VSnS₃Te in No. 156, neutral S on the Te site (S_Te), 24-site supercell
functional: MGGAC
density of states within about 0.4 eV of the Fermi energy: 0.245 states/eV per atom
spin polarisation in the vicinity of the Fermi level: 61.96 %
total spin magnetic moment of the cell: 4.74 Bohr magnetons
maximum local spin moment: 1.564 Bohr magnetons

cubic Laves phase NbCr₂, Al substituting for Nb (Al_Nb), site fraction 1/8
functional: DFT-r2SCAN
density of states within about 0.4 eV of the Fermi energy: 0.795 states/eV per atom

PtPdAgAl in P4mm, neutral Pd-on-Ag antisite, 32-atom cell
functional: DFT-HSE06
density of states within about 0.4 eV of the Fermi energy: 0.228 states/eV per atom

Mn₁₁Si₅ in No. 221, Al substituting for Si (Al_Si) (site 1 of 3), site fraction 1/10
functional: r2SCAN+rVV10
remark: doubtful
density of states within about 0.4 eV of the Fermi energy: 0.565 states/eV per atom
spin polarisation in the vicinity of the Fermi level: 94.82 %
total spin magnetic moment of the cell: 1.001 Bohr magnetons
maximum local spin moment: 3.117 Bohr magnetons

Pd₁₃Te₃ in No. 227
functional: DFT (LDA)
density of states within about 0.4 eV of the Fermi energy: 0.561 states/eV per atom

CoPd₂Pt₂Ni₄ in No. 44
functional: DFT-PBEsol
density of states within about 0.4 eV of the Fermi energy: 1.368 states/eV per atom
spin polarisation in the vicinity of the Fermi level: -57.41 %
maximum local spin moment: 1.986 Bohr magnetons
excess enthalpy over a mechanical mixture of I4/mmm CoPt₄Ni₄ and I4/mmm CoPd₄Ni₄: -6.469 meV per atom

La12Y3Sc in P4/mmm
functional: r2SCAN+SOC
density of states within about 0.4 eV of the Fermi energy: 1.426 states/eV per atom

MnIrPt₂ in No. 123, neutral Mn on the Ir site (Mn_Ir), 32-site supercell
functional: OFR2
density of states within about 0.4 eV of the Fermi energy: 0.835 states/eV per atom
spin polarisation in the vicinity of the Fermi level: 3.04 %
maximum local spin moment: 3.783 Bohr magnetons

CuAl2-type AgIn₂, Na substituting for In (Na_In), site fraction 1/16
functional: r2SCAN+D3(BJ)-ATM+SOC
density of states within about 0.4 eV of the Fermi energy: 0.369 states/eV per atom

Au₅Al₂ in No. 2
functional: DFT-HSE06
density of states within about 0.4 eV of the Fermi energy: 0.235 states/eV per atom

A15 Ti₃Ir, Mg substituting for Ir (Mg_Ir), 25% Mg doping
functional: revTPSS
density of states within about 0.4 eV of the Fermi energy: 1.395 states/eV per atom

GdIrIn in P31m, Ni substituting for Ir (next to 6 Gd and 3 In), 1 in 9
functional: DFT-PBEsol
density of states within about 0.4 eV of the Fermi energy: 0.728 states/eV per atom
spin polarisation in the vicinity of the Fermi level: -3.87 %
total spin magnetic moment of the cell: 63.56 Bohr magnetons
maximum local spin moment: 6.990 Bohr magnetons

Pt₃Ge₂ in No. 63, Re substituting for Pt (Re_Pt) (10-fold site), 16.7% Re doping
functional: DFT-HSE06
density of states within about 0.4 eV of the Fermi energy: 0.332 states/eV per atom

Co₃Pd₂Ni₃ in No. 156, Ag substituting for Ni (Ag_Ni) (site 3 of 3), 8.33% Ag doping
functional: HISS
remark: doubtful: the cells may be in different spin or electronic states, so their differences needn't come from the stated change
density of states within about 0.4 eV of the Fermi energy: 0.260 states/eV per atom
spin polarisation in the vicinity of the Fermi level: -36.31 %
total spin magnetic moment of the cell: 36.97 Bohr magnetons
maximum local spin moment: 2.326 Bohr magnetons

Ba₂ScZrO₆ in No. 225
functional: r2SCAN+rVV10
density of states within about 0.4 eV of the Fermi energy: 0.717 states/eV per atom

LaNiRuGe₂ in No. 119, neutral La on the Ru site (La_Ru), 25-site supercell
functional: DFT-HSE06
density of states within about 0.4 eV of the Fermi energy: 0.327 states/eV per atom

CaPd₂NiGa₄ in No. 166, Pt substituting for Pd (Pt_Pd), site fraction 1/8
functional: DFT-PBEsol
density of states within about 0.4 eV of the Fermi energy: 0.402 states/eV per atom

TiV₃C₂Ge₂ in No. 156
functional: HISS
density of states within about 0.4 eV of the Fermi energy: 0.342 states/eV per atom

lead dioxide (PbO₂) in No. 62, Pd substituting for Pb (Pd_Pb), site fraction 1/8
functional: DFT-HSE06
remark: doubtful: the average over energy may be far from the value at the Fermi level itself, and can even change the other way
density of states within about 0.4 eV of the Fermi energy: 0.011 states/eV per atom

HfPd₂P₂ in No. 164
functional: WC
density of states within about 0.4 eV of the Fermi energy: 0.546 states/eV per atom

Hf8Al4CN3 in P-3m1, neutral N vacancy (site 1 of 2), 48-atom cell
functional: DFT-PBEsol
density of states within about 0.4 eV of the Fermi energy: 0.408 states/eV per atom

UCo₃ in No. 166
functional: r2SCAN+SOC
density of states within about 0.4 eV of the Fermi energy: 1.525 states/eV per atom

Ni₈SiGe₇ in No. 146
functional: DFT-r2SCAN
density of states within about 0.4 eV of the Fermi energy: 0.433 states/eV per atom
excess enthalpy over a mechanical mixture of P213 NiSi and P213 NiGe: 6.322 meV per atom

Sc₇In in No. 225
functional: r2SCAN+SOC
remark: doubtful: the average over energy may be far from the value at the Fermi level itself, and can even change the other way
density of states within about 0.4 eV of the Fermi energy: 1.392 states/eV per atom